Simulation summary

- GaGeAsO6 (#149): G0W0@r2SCAN (with r2SCAN's spin-orbit coupling added) calculated lowest direct energy gap at the G0W0 level including spin–orbit interaction 4.53 eV, calculated ΔE_g (direct minus fundamental, SOC-corrected G0W0) 0.03 eV
- Hg3Cd4O6(OH)Cl (#12): G0W0@r2SCAN (with r2SCAN's spin-orbit coupling added) calculated lowest direct energy gap at the G0W0 level including spin–orbit interaction 2.49 eV, calculated ΔE_g (direct minus fundamental, SOC-corrected G0W0) 0.02 eV
- PbBi4Si5O18 (#6): G0W0@r2SCAN (with r2SCAN's spin-orbit coupling added) calculated lowest direct energy gap at the G0W0 level including spin–orbit interaction 4.26 eV, calculated ΔE_g (direct minus fundamental, SOC-corrected G0W0) 0.11 eV
- Ge5O(AsO4)6 (#163): G0W0@r2SCAN (with r2SCAN's spin-orbit coupling added) calculated lowest direct energy gap at the G0W0 level including spin–orbit interaction 5.91 eV, calculated ΔE_g (direct minus fundamental, SOC-corrected G0W0) 0.00 eV
- CaPbCdF6 (#164): G0W0@r2SCAN (with r2SCAN's spin-orbit coupling added) calculated lowest direct energy gap at the G0W0 level including spin–orbit interaction 6.60 eV, calculated ΔE_g (direct minus fundamental, SOC-corrected G0W0) 0.55 eV
- AlBr (F-43m): G0W0@r2SCAN (with r2SCAN's spin-orbit coupling added) calculated lowest direct energy gap at the G0W0 level including spin–orbit interaction 3.18 eV, calculated ΔE_g (direct minus fundamental, SOC-corrected G0W0) 0.32 eV
- Cs8Zr4Ti12O35Te (#1): G0W0@r2SCAN (with r2SCAN's spin-orbit coupling added) calculated lowest direct energy gap at the G0W0 level including spin–orbit interaction 4.20 eV, calculated ΔE_g (direct minus fundamental, SOC-corrected G0W0) 0.02 eV
- GeAs2O7 (#34): G0W0@r2SCAN (with r2SCAN's spin-orbit coupling added) calculated lowest direct energy gap at the G0W0 level including spin–orbit interaction 5.84 eV, calculated ΔE_g (direct minus fundamental, SOC-corrected G0W0) 0.07 eV
- MgGa3Sb8O16N (#3): G0W0@r2SCAN (with r2SCAN's spin-orbit coupling added) calculated lowest direct energy gap at the G0W0 level including spin–orbit interaction 2.33 eV, calculated ΔE_g (direct minus fundamental, SOC-corrected G0W0) 0.02 eV
- Sc3GaAs4 (#215): G0W0@r2SCAN (with r2SCAN's spin-orbit coupling added) calculated lowest direct energy gap at the G0W0 level including spin–orbit interaction 1.72 eV, calculated ΔE_g (direct minus fundamental, SOC-corrected G0W0) 0.14 eV
- Ba5In3HfTa3O18 (#12): G0W0@r2SCAN (with r2SCAN's spin-orbit coupling added) calculated lowest direct energy gap at the G0W0 level including spin–orbit interaction 4.79 eV, calculated ΔE_g (direct minus fundamental, SOC-corrected G0W0) 0.12 eV
- KTaSe2 (#194): G0W0@r2SCAN (with r2SCAN's spin-orbit coupling added) calculated lowest direct energy gap at the G0W0 level including spin–orbit interaction 1.39 eV, calculated ΔE_g (direct minus fundamental, SOC-corrected G0W0) 0.30 eV
- Ca2HfZrO6 (P21/c): G0W0@r2SCAN (with r2SCAN's spin-orbit coupling added) calculated lowest direct energy gap at the G0W0 level including spin–orbit interaction 6.52 eV, calculated ΔE_g (direct minus fundamental, SOC-corrected G0W0) 0.00 eV
- CsLiO (#166): G0W0@r2SCAN (with r2SCAN's spin-orbit coupling added) calculated lowest direct energy gap at the G0W0 level including spin–orbit interaction 3.44 eV, calculated ΔE_g (direct minus fundamental, SOC-corrected G0W0) 0.06 eV
- Li2ZnGeS4 (#31): G0W0@r2SCAN (with r2SCAN's spin-orbit coupling added) calculated lowest direct energy gap at the G0W0 level including spin–orbit interaction 4.08 eV, calculated ΔE_g (direct minus fundamental, SOC-corrected G0W0) 0.00 eV
- Bi6As10O23 (#1): G0W0@r2SCAN (with r2SCAN's spin-orbit coupling added) calculated lowest direct energy gap at the G0W0 level including spin–orbit interaction 3.20 eV, calculated ΔE_g (direct minus fundamental, SOC-corrected G0W0) 0.03 eV
- Bi2Ge3O9 (#176): G0W0@r2SCAN (with r2SCAN's spin-orbit coupling added) calculated lowest direct energy gap at the G0W0 level including spin–orbit interaction 5.32 eV, calculated ΔE_g (direct minus fundamental, SOC-corrected G0W0) 0.00 eV
- Al5O6(AsO4) (Pmn21): G0W0@r2SCAN (with r2SCAN's spin-orbit coupling added) calculated lowest direct energy gap at the G0W0 level including spin–orbit interaction 7.42 eV, calculated ΔE_g (direct minus fundamental, SOC-corrected G0W0) 0.00 eV
- Hf2N2Te (#11): G0W0@r2SCAN (with r2SCAN's spin-orbit coupling added) calculated lowest direct energy gap at the G0W0 level including spin–orbit interaction 2.45 eV, calculated ΔE_g (direct minus fundamental, SOC-corrected G0W0) 0.54 eV
- ordered AlSe0.5S0.5 (#160): G0W0@r2SCAN (with r2SCAN's spin-orbit coupling added) calculated lowest direct energy gap at the G0W0 level including spin–orbit interaction 3.87 eV, calculated ΔE_g (direct minus fundamental, SOC-corrected G0W0) 1.01 eV
- Mg5Tl2In12Si5As4P20 (I-42m): G0W0@r2SCAN (with r2SCAN's spin-orbit coupling added) calculated lowest direct energy gap at the G0W0 level including spin–orbit interaction 1.37 eV, calculated ΔE_g (direct minus fundamental, SOC-corrected G0W0) 0.00 eV
- BaPbS2 (I41/amd): G0W0@r2SCAN (with r2SCAN's spin-orbit coupling added) calculated lowest direct energy gap at the G0W0 level including spin–orbit interaction 2.04 eV, calculated ΔE_g (direct minus fundamental, SOC-corrected G0W0) 0.01 eV
- GaSiAs (#44): G0W0@r2SCAN (with r2SCAN's spin-orbit coupling added) calculated lowest direct energy gap at the G0W0 level including spin–orbit interaction 1.43 eV, calculated ΔE_g (direct minus fundamental, SOC-corrected G0W0) 0.00 eV
- ordered GeTe0.25Se0.75 (#160): G0W0@r2SCAN (with r2SCAN's spin-orbit coupling added) calculated lowest direct energy gap at the G0W0 level including spin–orbit interaction 0.36 eV, calculated ΔE_g (direct minus fundamental, SOC-corrected G0W0) 0.06 eV
- Hg3CrO5 (#143): G0W0@r2SCAN (with r2SCAN's spin-orbit coupling added) calculated lowest direct energy gap at the G0W0 level including spin–orbit interaction 3.01 eV, calculated ΔE_g (direct minus fundamental, SOC-corrected G0W0) 0.00 eV
- LiCa3AlAs2S2 (#160): G0W0@r2SCAN (with r2SCAN's spin-orbit coupling added) calculated lowest direct energy gap at the G0W0 level including spin–orbit interaction 1.84 eV, calculated ΔE_g (direct minus fundamental, SOC-corrected G0W0) 0.20 eV
- ZnGa2SiAs4 (#111): G0W0@r2SCAN (with r2SCAN's spin-orbit coupling added) calculated lowest direct energy gap at the G0W0 level including spin–orbit interaction 1.32 eV, calculated ΔE_g (direct minus fundamental, SOC-corrected G0W0) 0.20 eV
- Sr3Ga3Ge2SbO14 (#150): G0W0@r2SCAN (with r2SCAN's spin-orbit coupling added) calculated lowest direct energy gap at the G0W0 level including spin–orbit interaction 5.97 eV, calculated ΔE_g (direct minus fundamental, SOC-corrected G0W0) 0.08 eV
- Hg2SO3F4 (P21/c): G0W0@r2SCAN (with r2SCAN's spin-orbit coupling added) calculated lowest direct energy gap at the G0W0 level including spin–orbit interaction 4.27 eV, calculated ΔE_g (direct minus fundamental, SOC-corrected G0W0) 0.24 eV
- Ag3ScI6 (#157): G0W0@r2SCAN (with r2SCAN's spin-orbit coupling added) calculated lowest direct energy gap at the G0W0 level including spin–orbit interaction 3.57 eV, calculated ΔE_g (direct minus fundamental, SOC-corrected G0W0) 0.01 eV
- LiGeO2F (#11): G0W0@r2SCAN (with r2SCAN's spin-orbit coupling added) calculated lowest direct energy gap at the G0W0 level including spin–orbit interaction 5.39 eV, calculated ΔE_g (direct minus fundamental, SOC-corrected G0W0) 0.00 eV
- CdInGaGeN4 (#82): G0W0@r2SCAN (with r2SCAN's spin-orbit coupling added) calculated lowest direct energy gap at the G0W0 level including spin–orbit interaction 1.72 eV, calculated ΔE_g (direct minus fundamental, SOC-corrected G0W0) 0.00 eV